{"compound": "monoclinic wolframite ScNbO4", "system": "Ir(Nb), 1 out of 4", "method": "vdW-DF-C09", "net spin moment of the cell [μB]": 2, "largest spin moment on one atom [μB]": 1.016}
{"compound": "orthorhombic Ta2O5", "space_group": "Cmmm", "system": "Ir(Ta), 1 out of 8", "method": "rev-vdW-DF2", "remark": "doubtful: the moment doesn't fit the electron count, so bands are partly filled on this k-mesh", "net spin moment of the cell [μB]": 1.779, "largest spin moment on one atom [μB]": 0.835}